cubic Rb3W (space group No. 225) by PW91 (remark: doubtful: the cell and its end members may not have kept one structure) => energy of mixing from Rb and W in the Im-3m structure 1892 meV/atom